DFT results

compound & space group & case & experiment & method & remark & result \\
\hline
Ag2 Ca1 S2 & I4_1/amd & - & - & mBJ & - & computed smallest valence-to-conduction band gap at the same k-point 2.630 eV \\
P1 S2 Sc1 Se2 & P1 & - & - & r²SCAN & - & computed smallest valence-to-conduction band gap at the same k-point 1.273 eV \\
Hf4SnS9Se & P3m1 & at 4 GPa & - & TASK & - & computed smallest valence-to-conduction band gap at the same k-point 2.145 eV \\
Hg3 Mg1 S4 & R3m & (0001)-plane biaxial strain: +2.4% & - & M06-SX & - & computed smallest valence-to-conduction band gap at the same k-point 1.028 eV \\
MgBeGe2P4 & I-4 & - & - & PBEsol0 & - & computed smallest valence-to-conduction band gap at the same k-point 2.517 eV \\
rhombohedral tetraaluminium tricarbide & - & +1.12% shear, axes [0001] and [11-20] & - & GGA-PBEsol & - & computed smallest valence-to-conduction band gap at the same k-point 1.932 eV \\
Rb2MgH4 & I4/mmm & - & - & LDA & - & computed smallest valence-to-conduction band gap at the same k-point 3.288 eV \\
Pb4 S4 Sn1 Te1 & I4mm & -0.5% [100] uniaxial strain & - & HSE & - & computed smallest valence-to-conduction band gap at the same k-point 0.909 eV \\
As2 S1 Se2 & C2/m & - & - & LDA+SOC & - & computed smallest valence-to-conduction band gap at the same k-point 0.645 eV \\
Ag1 Bi1 Se1 Te1 & R-3m & - & - & GGA-PBEsol & - & computed smallest valence-to-conduction band gap at the same k-point 0.467 eV \\
NaGeBiTe3 & P3m1 & - & - & DD-r2SCANH & - & computed smallest valence-to-conduction band gap at the same k-point 1.470 eV \\
Al5 As1 Ga1 P5 & Pmm2 & +4.5% shear, axes [001] and [010] & - & HSE & - & computed smallest valence-to-conduction band gap at the same k-point 2.008 eV; m_h* (harmonic average over directions) 0.329 m0; elastic strain energy 8.531 meV atom⁻¹; shear stress component 2.908 GPa \\
C13H6S12 & P-1 & - & - & LDA & - & computed smallest valence-to-conduction band gap at the same k-point 1.201 eV \\
B1 F15 O3 Te3 & P6_3/m & biaxially strained by +3% in the (0001) plane, cell otherwise fixed & - & GW (G0W0@r2SCAN) & - & computed smallest valence-to-conduction band gap at the same k-point 9.151 eV \\
As2 Ba2 Hg1 & Cmc2_1 & - & - & evGW@r2SCAN & - & computed smallest valence-to-conduction band gap at the same k-point 0.498 eV \\
Li4PtO4 & I4/m & - & - & HSE & doubtful: it relaxed to a cell whose proportions differ from the given one's by over 8% & computed smallest valence-to-conduction band gap at the same k-point 1.135 eV; G_VRH 32.53 GPa; Hill-averaged Young's modulus 84.12 GPa; single-crystal elastic constant C11 87.03 GPa; single-crystal elastic constant C12 42.92 GPa; single-crystal elastic constant C13 62.91 GPa \\
K1 La1 O6 Sn2 & P4/mmm & -1.2% [100] uniaxial strain & - & vdW-DF-cx & - & computed smallest valence-to-conduction band gap at the same k-point 1.364 eV \\
Ge1 Si3 & Pmmn & - & - & HSE & - & computed smallest valence-to-conduction band gap at the same k-point 1.316 eV \\
Ag2 P1 Sb1 Sr2 & P-6m2 & at 1 GPa & - & HSE & doubtful & computed smallest valence-to-conduction band gap at the same k-point 0.349 eV \\
Mg2 Pb3 S5 & C2/m & - & - & r²SCAN & - & computed smallest valence-to-conduction band gap at the same k-point 1.545 eV \\
C3H3N7O3 & P-1 & +1.6% biaxial strain in the (100) plane, other dimensions held & - & rVV10 & - & computed smallest valence-to-conduction band gap at the same k-point 2.830 eV \\
S3 Se1 W2 & R3m & biaxially strained by -3.6% in the (0001) plane, cell otherwise fixed & - & rVV10 & - & computed smallest valence-to-conduction band gap at the same k-point 1.842 eV \\
wurtzite-stannite Cu2CdSiS4 & - & - & band gap = 2.45 eV (orthorhombic) & vdW-DF-C09 & - & computed smallest valence-to-conduction band gap at the same k-point 1.225 eV \\
magnesium dicarbide (MgC2) & P4_2/mnm & (110)-plane biaxial strain: -0.75% & - & r2SCAN50 & - & computed smallest valence-to-conduction band gap at the same k-point 6.548 eV \\
C6H12N2O4 & P-1 & - & - & PBEsol+D3 & - & computed smallest valence-to-conduction band gap at the same k-point 3.183 eV \\
Mg1 S3 Zn2 & P-3m1 & - & - & HSE & - & computed smallest valence-to-conduction band gap at the same k-point 1.546 eV \\
Cd1 Ge1 Rb2 Te4 & I-42m & - & - & SCAN & - & computed smallest valence-to-conduction band gap at the same k-point 1.218 eV \\
Cu2 Hf1 Te3 & C2/m & -3.6% uniaxial deformation along [100], cell otherwise fixed & - & HSE & - & computed smallest valence-to-conduction band gap at the same k-point 0.918 eV; elastic strain energy 10.50 meV atom⁻¹; uniaxial normal stress (compression negative) -3.568 GPa \\
PbFCl-type BaFI & - & - & - & GGA-PBEsol & - & computed smallest valence-to-conduction band gap at the same k-point 3.759 eV \\
C4H9PO4Se & Pc & - & - & optB88-vdW & - & computed smallest valence-to-conduction band gap at the same k-point 3.736 eV \\
C7H7NO2S4 & P2_1/c & - & - & r2SCAN+D4 & - & computed smallest valence-to-conduction band gap at the same k-point 1.550 eV \\
Ba1 Ca2 N4 Sr1 Zn2 & Amm2 & - & - & HSE & - & computed smallest valence-to-conduction band gap at the same k-point 1.418 eV \\